Simulation summary

compound & system & method & remark & σMT(E = 1000 eV) [Å²] & σMT(E = 3000 eV) [Å²] \\
\hline
two-atom system of uncharged Ar and Ti in free space & lowest electronic state found, classical scattering, repulsive part of the potential, vs. center-of-mass energy & scalar-relativistic MP2 & not checked against measurements; less sure, as one determinant describes the pair poorly & 0.941 & 0.421 \\